DFT results

r2SCAN on r2SCAN+rVV10 geometries run on hydroxylated (-111) face of monoclinic-phase HfO2 bearing 2.3 terminal and 2.3 bridging OH groups per square nanometer, surface Hf atom (bonded to 6 O, and to C of the adsorbate; 1.9 Å below the adsorbate-free surface's top heavy atom) beside intact adsorbed GaEt3, adsorbed at a surface density of 0.76 × 10¹⁴ per cm² finished: ground-state partial charge on Hf from Bader analysis = 2.63 e, QTAIM charge of Hf in the presence of the core hole, including the hole's charge = 2.75 e